[r²SCAN] In₃Sn (space group C2/m, #12): V/N = 27 Å³ per atom